Q: What does OFR2 give for the (112̄0) rhombohedral VMoMnFeAl surface (R3m) (film thickness 8.1 Å)?
A: The WF is 4.75 eV.

Q: What does hybrid DFT (HSE06) give for Sn incorporated on the Al sublattice (Sn_Al) (site 3 of 7) in trigonal ordered Ga₀.₁₂₅Al₀.₈₇₅Sb (P3m1) (1 in every 21 substituted) (remark: doubtful: a missing or small moment may come from starting with too little spin, or none)?
A: The calculated largest energy gap near the Fermi level is 0.826 eV and the calculated highest occupied to lowest unoccupied eigenvalue gap is 0.000 eV.

Q: What does DFT (r2SCAN) give for VPd11 (Cmmm)?
A: The near-Fermi-level density of states (DOS, window half-width ≈ 0.4 eV) is 1.119 states/eV per atom.

Task: estimate the DFT (r2SCAN) result for the (100) monoclinic Rb₅H₃Cl₂ surface (C2/m) (film thickness 6.2 Å).
Answer: calculated E_gap 2.65 eV

Task: estimate the DFT (r2SCAN) result for a neutral In interstitial (Inᵢ) in monoclinic In₂Ga₆N₇Sb (Pm) (relative to the pure elements, supercell of 32 atoms).
Answer: energy of formation -0.02 eV

Q: What does hybrid DFT (HSE06) give for Hf substituting for Sc (next to 12 Al, 3 La and 1 Sc) in LaSc3Al8 (Cm) (1 in 9)?
A: The substitution energy E_sub is 0.42 eV.

Task: estimate the hybrid DFT (HSE06) result for the (110) surface of GaAlNP (Pmc21) (9.1 Å film).
Answer: calculated E_gap 2.29 eV

Task: estimate the DFT (PBEsol) result for Lu incorporated on the La sublattice (Lu_La) in cubic SrLaAuIn (F4̄3m) (1 in every 8 substituted).
Answer: near-Fermi-level density of states (DOS, window half-width ≈ 0.4 eV) 0.652 states/eV per atom

Task: estimate the DFT (PBEsol) result for Ta2V2CN3 (P3m1) (remark: without LO-TO splitting).
Answer: highest phonon wavenumber at q = 0 (without LO–TO splitting) 663 cm⁻¹

Q: What does hybrid DFT (HSE06) give for the (010) monoclinic Mg₂CdSe₃ surface (Cc) (film thickness 19.0 Å)?
A: The calculated E_gap is 2.99 eV.

Task: estimate the MACE-MPA-0 (machine-learned potential) result for monoclinic ordered ScZrFeSi₁.₅Ge₀.₅ (Cm).
Answer: B0 129 GPa

Task: estimate the MACE-MPA-0 (machine-learned potential) result for monoclinic ordered Mg₀.₂₅Zn₀.₂₅Hg₀.₅S₀.₂₅Te₀.₇₅ (Pm).
Answer: volume per atom 32.0 Å³ per atom

Q: What does HSEsol give for tetragonal Hf₄NbN₄ (I4/m)?
A: The near-Fermi-level density of states (DOS, window half-width ≈ 0.2 eV) is 0.244 states/eV per atom.

Q: What does DFT (r2SCAN) give for O substituting for N in Ti6CN2 (P42/mnm) (1 in 8)?
A: The near-Fermi-level density of states (DOS, window half-width ≈ 0.4 eV) is 0.493 states/eV per atom.

Q: What does DFT (PBEsol) give for the (110) monoclinic niobium diphosphide surface (C2/m) (film thickness 9.0 Å)?
A: The WF is 5.02 eV.

Task: estimate the r²SCAN+D3(BJ) result for S substituting for As (site 3 of 4) in In3Ga3P2As4 (P1) (1 in 8).
Answer: calculated largest energy gap near the Fermi level 0.310 eV and calculated highest occupied to lowest unoccupied eigenvalue gap 0.000 eV

Task: estimate the N12 result for the (101̄0) hexagonal CaCu₂Al surface (P6₃/mmc) (film thickness 3.6 Å).
Answer: WF 2.84 eV

Task: estimate the DFT-LDA result for the (112̄0) hexagonal CoNi surface (P6̄m2) (film thickness 7.4 Å) (remark: doubtful: it includes the strain energy of another functional's geometry).
Answer: surface energy σ 3.13 J/m²

Q: What does DFT (PBEsol) give for tetragonal RbK₂H₂F (I4/mmm)?
A: The formation enthalpy is -1.04 eV atom⁻¹.

Task: estimate the hybrid DFT (HSE06) result for the (110) tetragonal MgNbCo₂ surface (P4/mmm) (film thickness 8.6 Å).
Answer: calculated E_gap 0.00 eV

Q: What does DFT (r2SCAN) give for La incorporated on the Sc sublattice (La_Sc) (8-fold site) in rhombohedral Sc₄AgZnGa₂ (R3̄m) (1 in every 16 substituted)?
A: The unit-cell edge length a is 4.791 Å, the lattice parameter c is 23.53 Å, the average distance from the impurity site to the 8 nearest atoms is 3.079 Å and the change in cell volume per atom is 2.828 %.

Q: What does DFT (r2SCAN) give for Sn incorporated on the As sublattice (Sn_As) (next to 3 Hf and 3 Ta) in trigonal HfTa₃C₂As₂ (P3m1) (1 in every 8 substituted)?
A: The substitution energy E_sub is 2.11 eV.

Task: estimate the DFT (PBEsol) result for a neutral Ti vacancy (next to 3 N) in Ti3GaCN (P-3m1) (48-atom cell).
Answer: near-Fermi-level density of states (DOS, window half-width ≈ 0.4 eV) 0.370 states/eV per atom

Q: What does hybrid DFT (HSE06) give for a neutral Cu antisite on the Sc site (Cu_Sc) in orthorhombic YSc₂Cu (Cmcm) (relative to the pure elements, supercell of 32 atoms) (remark: doubtful: it includes the strain energy of another functional's geometry)?
A: The energy of formation is 0.68 eV.

Task: estimate the rMS-RPBEl result for the (010) monoclinic K₂CdSbH surface (P2₁/m) (film thickness 9.6 Å).
Answer: E_vac − E_CBM 1.62 eV

Q: What does DFT-LDA give for the (100) tetragonal double perovskite Cs₂AgAuCl₆ surface (film thickness 3.6 Å)?
A: The E_vac − E_CBM is 5.08 eV.

Q: What does DFT (r2SCAN) give for hexagonal ordered Hg₂NI₀.₅Cl₀.₅ (P6₃/mmc)?
A: The electron effective mass is 0.26 m₀.

Task: estimate the DFT (r2SCAN) result for monoclinic TiV₃B₄ (Cm).
Answer: average distance from V to its 7 nearest neighbors 2.278 Å and average distance from Ti to its 7 nearest neighbors 2.295 Å

Q: What does DFT (r2SCAN) give for tetragonal IrIn₂ (I4/mcm)?
A: The unit-cell edge length a is 6.441 Å, the lattice parameter c is 5.806 Å, the crystal density is 11.63 g/cm^3, the mean nearest-neighbour distance is 2.782 Å and the shortest interatomic distance is 2.782 Å.

Q: What does DFT (PBEsol) give for the (100) orthorhombic ordered In₀.₄Ga₀.₆As₀.₄Sb₀.₆ surface (Imm2) (film thickness 4.3 Å)?
A: The surface energy σ is 0.45 J/m².

Q: What does PET-OMat-S (machine-learned potential) give for monoclinic MoSi₃C₄ (Cm)?
A: The Voigt–Reuss–Hill shear modulus is 100.9 GPa, the polycrystalline Young's modulus (Hill) is 258.7 GPa, the ν (Hill average) is 0.282, the longitudinal wave velocity of the polycrystalline aggregate is 8.840 km/s, the polycrystalline shear wave velocity is 4.870 km/s and the Debye characteristic temperature from elastic data is 723.6 K.

Q: What does DFT (PBEsol) give for the (010) surface of Zr2Mo3Ge4 (P21/c) (10.2 Å film)?
A: The surface energy σ is 2.05 J/m².